Formula  Space group  System  Method  Result
YSc2In3N6  Cm  (001) in-plane biaxial strain of +2.4%  MACE-MPA-0 (machine-learned potential)  strain energy per atom 11.32 meV atom⁻¹; ⟨σ∥⟩ (tension positive) 5.609 GPa
NbHf3O8  P2/m  +2% strain applied along the [010] axis  r2SCAN  strain energy per atom 5.237 meV atom⁻¹; stress along the uniaxial loading direction (positive for tension) 6.823 GPa